Calculated properties

clean Cu(111) vs. amorphous Al2O3 with 7.2 OH/nm², initial uptake of HfCl4 after the inhibitor bis(dimethylamino)dimethylsilane (100 Pa; a layer with a one-molecule gap in each cell wherever it stays), precursor at 10 Pa by transition-state theory on optB88-vdW//r²SCAN+rVV10 (no better than guessing on published processes) (remark: r2SCAN+rVV10 missed its lab check on sticking probabilities; first steps on ideal surfaces, not a film's selectivity; one patch of a glass that a learned potential made; the limits are for a further step that takes 1 s or no time; the slab has a lower form; this approach missed its lab check on selectivity) -> lower bound on the uptake rate on Cu(111) relative to that on Al2O3 at 150 °C, as log10 -8.1, upper end of the range of log10(rate on Cu(111) / rate on Al2O3) for uptake at 150 °C 0.0